Simulation summary

| Formula | Space group | System | Method | Remark | Result |
|---|---|---|---|---|---|
| orthorhombic Si2N2O | Cmc2_1 | copper on the silicon site (CuSi), lowest-energy configuration for each charge state | DD-r²SCAN | the supercell may bias an open shell's anisotropy; not checked against measurements | rate of change of the formation energy with equibiaxial tensile strain in (001), charge -2, Fermi level at the top of the valence band -244 meV/%; strain sensitivity of the charged-state formation energy at the VBM, q = -2, uniaxial tensile stress along [100], signed per unit tensile strain -124 meV/% |
| Si | - | carbon substitutional (CSi), under the most favourable growth conditions for the dopant, Δμ_C = -0.59 eV and Δμ_Si = 0 eV relative to the elemental phases | r²SCAN with HSE06 band edges | not checked against measurements | formation energy at the VBM for charge state 0 2.18 eV; formation energy (E_F = E_g/2) 2.18 eV |
| amorphous SiO2 with one OH group per six Si atoms (Si36O75H6 model) | - | one H2 molecule, most stable location in one simulation box, center-to-nearest-atom distance in undisturbed glass: 2.91 Å, shortest H···H contact: 2.71 Å | r²SCAN on r²SCAN+rVV10 geometries | not checked against measurements; the glass is a bond-switching model | insertion energy (from the gas phase, negative when bound) -0.04 eV |
| amorphous In-Zn oxide (In:Zn = 1:5) | - | O atom (neighbours Zn at 1.90 Å (which has 3 O), Zn at 1.92 Å (4 O), Zn at 2.01 Å (4 O), Zn at 2.04 Å (4 O); 2.4 Å from the defect) at an O vacancy (charge +2; the missing O was bonded to 4 Zn; nearest metals Zn at 1.9 Å, Zn at 2.3 Å, Zn at 2.3 Å, Zn at 2.6 Å and Zn at 3.1 Å) | r2SCAN | such values missed their lab check; a learned potential made the glass | ¹⁷O C_Q -2.01 MHz; η (EFG) 0.69 |
| B3 AlP | - | tantalum interstitial (Ta_i), best-case growth conditions for incorporation, μ_Ta = -0.79 eV with the elemental standard state as zero | r²SCAN with HSE06 band edges | a lower state may be missing; the defect may not keep this charge in a larger cell; an unsure finite-size correction; not checked against measurements | formation energy at the VBM for charge state +4 1.73 eV |
| silver-containing Σ = 3 (112)[1-10] symmetrical tilt boundary in face-centred cubic Cu | - | on Cu sites, solute coverage 3.19 atoms/nm² | r²SCAN + Landauer transport | this method missed its lab check on pure metals' clean boundaries; may not be converged | additional specific resistance due to the solute 0.039 fΩ m²; specific resistance (resistance × area) 0.144 fΩ m²; electron reflection coefficient R (mean) 14.0 %; specific Landauer conductance (per unit area) 0.9695 ×10¹⁵ S/m² |
| amorphous SiO2 with 4.1 OH per nm² | - | band of the O-H stretch of hydrogen-bonded OH bonded to Si (the lower in wavenumber of 2 such; one mode per cell), 1.5 nm² cell | PBEsol | not checked against measurements; one small patch, and a learned potential made the glass; rough, from few k-points | I_IR per cell (in-plane, x + y) 2700 km/mol |
| aqueous cleavage of the Si-Si bond of SiH(OH)-SiH2 in the ring SiH(OH)(SiH2)3 (a cluster model of amorphous silicon) by F⁻ | - | plus 3 explicit H2O, etchant conc. 1 M, proceeding associatively | r²SCAN-D4/SMD//B3LYP-D4 | this method missed its lab check | ΔG(separated reactants → reactant complex) at 25 °C 13.9 kJ mol⁻¹; G_rel of the 1st TS (forming Si–F bond, 25 °C, zero at separated reactants) 33.7 kJ mol⁻¹; free energy of intermediate 1 (adduct) at 25 °C with respect to the separated reactants 17.1 kJ mol⁻¹; free energy of intermediate 2, with the bond cleaved and a new group on the centre, relative to the isolated reactants at 25 °C -11.0 kJ mol⁻¹; free energy of the third activated complex (H transfer) relative to the sum of the individual reactant free energies at 25 °C -6.4 kJ mol⁻¹; G_rel of the product complex (25 °C, reference: infinitely separated reactants) -105.1 kJ mol⁻¹ |
| one Sr atom on suspended single-layer 1H-WS2 containing one W vacancy | - | where the atom settles on the sheet | r²SCAN+rVV10 | this method missed its lab check | distance of the atom from the monolayer mid-plane 3.34 Å |
| diamond (C) | - | magnesium substitutional (MgC), charge 0, spin 1, about C3v symmetry, nucleus: Mg with 12 C at 1.83 to 2.56 Å, part of the defect, 1.86 Å from the atom with the most spin | PBEsol on HSE06 geometries | not a gapped ground state in this method | ²⁵Mg NQCC -15.8 MHz; Voronoi spin population of the atom 0.129 electrons |
| C2H5 adlayer on the Ni(111) surface | - | 0.85 nm² of surface per periodic cell | optB88-vdW//rev-vdW-DF2 | not checked against measurements; a forced packing, past saturation | adlayer formation energy per adsorbate at 9.4/nm², with gaseous CH4 and H2 as reference states 1.95 eV; adlayer formation energy per adsorbate at 10.6/nm², with gaseous CH4 and H2 as reference states 2.28 eV |
| VBr3 | R-3 | - | rev-vdW-DF2 | not checked against measurements; open d shells are described poorly without a U | harmonic ΔG of formation from V(s) + Br2(g) at 200 °C and 1 bar Br2 -0.826 eV atom⁻¹; harmonic ΔG of formation from V(s) + Br2(g) at 300 °C and 1 bar Br2 -0.767 eV atom⁻¹; harmonic ΔG of formation from V(s) + Br2(g) at 400 °C and 1 bar Br2 -0.709 eV atom⁻¹ |
| the gas-phase reaction NiCl → Ni + Cl | - | - | a collision-limit estimate on ωB97M-V//PBE0-D3(BJ) | not checked against measurements; unsure, as CCSD(T) disagrees; a ground state's spin is unsure | log₁₀ of the upper-bound high-pressure-limit rate coefficient in s⁻¹ at 200 °C -26.1; log₁₀ of the upper-bound high-pressure-limit rate coefficient in s⁻¹ at 300 °C -19.0; log₁₀ of the upper-bound high-pressure-limit rate coefficient in s⁻¹ at 400 °C -13.9 |
| bare Si0.5Ge0.5(100), with buckled dimers (p(2×2)) versus amorphous SiO2 with 4.1 OH per nm² | - | initial uptake of PH3 with no inhibitor, precursor pressure of 10 Pa | transition-state theory on HSE06-D3(BJ)//r²SCAN+rVV10 (no better than guessing on published processes) | r2SCAN+rVV10 missed its lab check on sticking probabilities; first steps on ideal surfaces, not a film's selectivity; one patch of a glass that a learned potential made; the limits are for a further step that takes 1 s or no time; the slab has a lower form; this approach missed its lab check on selectivity; uptake on bare SiGe may be too low | log10[r_uptake(bare SiGe)/r_uptake(SiO2)] at 400 °C (lower bound) 13.5; log10[r_uptake(bare SiGe)/r_uptake(SiO2)] at 500 °C (lower bound) 10.1; log10[r_uptake(bare SiGe)/r_uptake(SiO2)] at 600 °C (lower bound) 7.5; upper limit of log10 uptake-rate selectivity for bare SiGe over SiO2 at 400 °C 21.0; upper limit of log10 uptake-rate selectivity for bare SiGe over SiO2 at 500 °C 19.8; upper limit of log10 uptake-rate selectivity for bare SiGe over SiO2 at 600 °C 17.9 |
| amorphous WO3 with 4.1 OH per nm² (a model of tungsten's native oxide) | - | reaction O-H* + Ru(tmm)(CO)3 → O-Ru(CO)3(tmm·H)* (Ru(tmm)(CO)3 = tricarbonyl(trimethylenemethane)ruthenium) at a full inhibitor layer of butylphosphonic acid (bound by BuPO3H2 + OH* → PC4H10O3* + H2O; 1.4 per nm²), 1.46 nm² cell | r²SCAN+rVV10 | one patch of a glass that a learned potential made | H–C distance of the forming or breaking bond in the activated complex 1.36 Å; Ru–O distance of the forming or breaking bond in the activated complex 3.26 Å; O–H distance of the forming or breaking bond in the activated complex 1.39 Å; Ru–C distance of the forming or breaking bond in the activated complex 2.34 Å |
| P substituting for Si at the tetragonal WSi2(110)/Ti-terminated TiN(111) coincidence interface | - | preferred site, area per solute 0.71 nm², surface cell ratio 4:9, relative rotation 0.2°, residual TiN strain 1.2% / 0.4% | r2SCAN | an idealized interface, with no sites tried inside the TiN | shortest P–Ti interatomic distance involving the solute 2.40 Å; shortest P–W interatomic distance involving the solute 2.46 Å; shortest P–Si interatomic distance involving the solute 2.52 Å; net Bader charge of the P solute -0.99 e; Hirshfeld-projected local moment on the P impurity atom 0.00 μB; site volume of the P solute from Voronoi tessellation 13.1 Å3 |
| the gas-phase reaction cyclo[C(O)CH2CHCHCHCHCHCH] → cyclo[C(O)CH2CHCHCHCHCCH] + H | - | - | r²SCAN-D4//PBE0-D3(BJ) | not checked against measurements; a species has a lower, rearranged form | enthalpy of reaction at 298 K 382.4 kJ mol⁻¹ |
| amorphous Al2O3 surface with an OH density of 7.2 nm⁻² | - | reaction O-H* + MoCl5 → O-MoCl4* + HCl at a full inhibitor layer of iodoethane (bound by EtI + H* → C2H5* + HI; 4.5 per nm²), less one molecule per cell,, cell footprint 1.11 nm² | rev-vdW-DF2//r²SCAN+rVV10 | not checked against measurements; one patch of a glass that a learned potential made; the slab has a lower form | ΔE_TS (vs. separated reactants) 0.13 eV; transition-state energy relative to the adsorbed state 0.75 eV; ΔE_TS, inhibited minus uninhibited surface, each at its best site 1.14 eV; ΔE, separated reactants → adsorbed products -0.82 eV; reaction energy between isolated reactants and isolated products -0.61 eV |
| HgTl | Pm-3m | r2SCAN structure | LAK | - | ρ₀λ figure of merit in the constant-mean-free-path approximation 9.09 ×10⁻¹⁶ Ω m² |
| aqueous [Cu(CH3O3S)(H2O)3] | - | roughly tetrahedral, singlet, ligand bound by 1 sulfuryl O; ligand, in any protonation state: methanesulfonate | B3LYP-D4/C-PCM with no outer waters | - | bond length from Cu to the ligand's sulfuryl O 2.352 Å; distance from Cu to the nearest coordinated water oxygen 2.039 Å; longest Cu–O(aqua) distance 2.258 Å |
| ferroelectric Pca21-phase HfO2 with uncompensated V_O (1.56% of O sites) | - | Hf32O63 cell at zero stress, most favorable ferroelectric switching path found without constraints in 32 formula units | PBEsol | not checked against measurements; a path that begins at a vacancy wasn't tried | ferroelectric switching barrier 59.3 meV per formula unit |
| gaseous IrCp(CO)(PH3) | - | name: carbonyl(cyclopentadienyl)(phosphine)iridium | ωB97X-D3(BJ) | - | Hirshfeld partial charge on iridium -0.05 e; net Hirshfeld charge on the C₅H₅ ligand -0.01 e; q_Hirshfeld(CO) -0.11 e; net Hirshfeld charge of the phosphine fragment 0.17 e |
| WS2 | - | recoiling S atom, 2H polytype, bonded to 3 W, 150-atom cell at 0 K, at r2SCAN+rVV10's lattice, kicked about 3° off the line of one of its bonds, away from that neighbour, 98° from pointing at a bonded neighbour, 133° from the c axis, on a line that passes 0.3 Å from the S atom 4.8 Å ahead, one trajectory after a recoil of 9.95 eV | RPBE on r²SCAN geometries | not checked against measurements | stored energy of the relaxed damage 6.39 eV |
| clean W(110) | - | HfCl4 adsorbed on a full inhibitor layer of (dimethylamino)dimethyl(octyl)silane (bound by SiMe2(nOct)(NMe2) → SiC11H26N* + CH3*; 1.3 per nm²), cell footprint 1.48 nm² | rev-vdW-DF2//r²SCAN+rVV10 | not checked against measurements; it binds more strongly between the inhibitors | energy of molecular adsorption, with negative values meaning bound -0.48 eV |